First-principles data

La4CuO7 (#12)
functional: hybrid DFT (HSE06)
density of states within about 0.4 eV of the Fermi energy: 0.046 states/eV per atom

CaMg14Zr (#123), neutral Mg vacancy (V_Mg) (site 1 of 5), calculated in a cell of 32 atoms
functional: DFT-PBEsol
density of states within about 0.4 eV of the Fermi energy: 0.594 states/eV per atom

TaRh3 (R-3m)
functional: r2SCAN+SOC
density of states within about 0.4 eV of the Fermi energy: 0.627 states/eV per atom

W2B (#140)
functional: r2SCAN+rVV10
density of states within about 0.4 eV of the Fermi energy: 0.503 states/eV per atom

CaYRh4Ge4 (P4/mmm)
functional: SG4
density of states within about 0.4 eV of the Fermi energy: 0.438 states/eV per atom

Ru5PdGa6 (#71)
functional: vdW-DF3-opt1
density of states within about 0.4 eV of the Fermi energy: 0.671 states/eV per atom

Sc5Sb4Se (#71), neutral Sc self-interstitial (Sc_i), calculated in a cell of 30 atoms
functional: DFT (r2SCAN)
density of states within about 0.4 eV of the Fermi energy: 0.470 states/eV per atom

VRh (Cmmm)
functional: DFT-PBEsol
density of states within about 0.4 eV of the Fermi energy: 0.916 states/eV per atom

NbIr (#51)
functional: DFT (LDA)
density of states within about 0.4 eV of the Fermi energy: 0.866 states/eV per atom

ScAuGa (#189)
functional: vdW-DF-C09
density of states within about 0.4 eV of the Fermi energy: 0.355 states/eV per atom

ordered Si0.5Sn0.5 (#69), neutral interstitial Li atom (Li_i), calculated in a cell of 48 atoms
functional: mBEEF
density of states within about 0.4 eV of the Fermi energy: 0.172 states/eV per atom

TiMn2 (Fd-3m)
functional: DFT (r2SCAN)
remark: doubtful
density of states within about 0.4 eV of the Fermi energy: 0.740 states/eV per atom
electron spin polarization in an energy window around E_F: 51.93 %
max. atomic spin moment m_s: 1.788 μ_B

Hf2TiS2Se4 (#164), Nb atom occupying a Hf lattice site (Nb_Hf), on 1 of 8 sublattice sites
functional: DFT (r2SCAN)
density of states within about 0.4 eV of the Fermi energy: 0.328 states/eV per atom

CrMn2Ni (#225)
functional: DFT-PBEsol
remark: doubtful
density of states within about 0.4 eV of the Fermi energy: 1.101 states/eV per atom
electron spin polarization in an energy window around E_F: -38.74 %
max. atomic spin moment m_s: 2.389 μ_B

Pd3Pb2Te2 (Pmmn), Mo substituting for Pd (9-fold site), 1 in 12
functional: hybrid DFT (HSE06)
density of states within about 0.4 eV of the Fermi energy: 0.304 states/eV per atom

NaAlSi (#129)
functional: DFT (LDA)
density of states within about 0.4 eV of the Fermi energy: 0.157 states/eV per atom

CaMg2Au2 (P4/mmm), neutral Au-on-Ca antisite, 30-atom cell
functional: DFT-PBEsol
remark: doubtful: the cell's symmetry or starting geometry may have kept it from a lower structure
density of states within about 0.4 eV of the Fermi energy: 0.425 states/eV per atom

MgIr2In (#123)
functional: r2SCAN+SOC
density of states within about 0.4 eV of the Fermi energy: 0.369 states/eV per atom

TiV2NbO8 (Pm)
functional: DFT-PBEsol
remark: doubtful: the cell isn't fully relaxed
density of states within about 0.4 eV of the Fermi energy: 0.371 states/eV per atom
electron spin polarization in an energy window around E_F: 40.94 %
max. atomic spin moment m_s: 1.001 μ_B

CaNi4Ga8 (#12), Cd atom occupying a Ga lattice site (Cd_Ga) (site 3 of 4), on 1 of 16 sublattice sites
functional: DFT-PBEsol
density of states within about 0.4 eV of the Fermi energy: 0.387 states/eV per atom

Ti3C2O (#12), neutral Ti vacancy (V_Ti) (site 1 of 2), calculated in a cell of 36 atoms
functional: rev-vdW-DF2
density of states within about 0.4 eV of the Fermi energy: 0.299 states/eV per atom

Ti6V2CN3 (#8), Zr atom occupying a Ti lattice site (Zr_Ti) (site 1 of 6), on 1 of 18 sublattice sites
functional: r2SCAN+rVV10
density of states within about 0.4 eV of the Fermi energy: 0.600 states/eV per atom

Mg3Au2Zn4 (#12), Li atom occupying a Zn lattice site (Li_Zn) (next to 2 Au, 6 Mg and 2 Zn), on 1 of 16 sublattice sites
functional: DFT-PBEsol
density of states within about 0.4 eV of the Fermi energy: 0.289 states/eV per atom

Pd2CuSn (P4/mmm), Pb substituting for Sn, 1 in 8
functional: DFT (r2SCAN)
density of states within about 0.4 eV of the Fermi energy: 0.402 states/eV per atom

Ge8Si5C3 (#8), neutral Ge antisite on the C site (Ge_C) (site 1 of 3), calculated in a cell of 48 atoms
functional: r2SCAN+rVV10
density of states within about 0.4 eV of the Fermi energy: 0.089 states/eV per atom

PtNi2Si3 (R3m), Bi substituting for Si (site 1 of 3), 1 in 12
functional: DFT-PBEsol
density of states within about 0.4 eV of the Fermi energy: 0.407 states/eV per atom

inverse spinel NiCo2O4 (#74), neutral O vacancy (V_O) (next to 3 Co and 1 Ni), calculated in a cell of 28 atoms
functional: DFT (r2SCAN)
density of states within about 0.4 eV of the Fermi energy: 0.433 states/eV per atom
electron spin polarization in an energy window around E_F: 7.73 %
net spin magnetic moment per cell: 20.24 μ_B
max. atomic spin moment m_s: 2.423 μ_B

Ag7Al (#225), Ga atom occupying an Al lattice site (Ga_Al), on 1 of 4 sublattice sites
functional: BEEF-vdW
remark: doubtful
density of states within about 0.4 eV of the Fermi energy: 0.247 states/eV per atom

Ag3Cu2 (#139)
functional: HISS
remark: doubtful
density of states within about 0.4 eV of the Fermi energy: 0.184 states/eV per atom

Ru7Rh (#187)
functional: WC
density of states within about 0.4 eV of the Fermi energy: 0.866 states/eV per atom

ScPt2Ga7 (#69), Si atom occupying a Ga lattice site (Si_Ga) (12-fold site), on 1 of 21 sublattice sites
functional: rev-vdW-DF2
density of states within about 0.4 eV of the Fermi energy: 0.285 states/eV per atom

CV2 (#164), Sn atom occupying a vanadium lattice site (Sn_V), 5.56% Sn-doped
functional: hybrid DFT (HSE06)
remark: doubtful: the average over energy may be far from the value at the Fermi level itself, and can even change the other way
density of states within about 0.4 eV of the Fermi energy: 0.359 states/eV per atom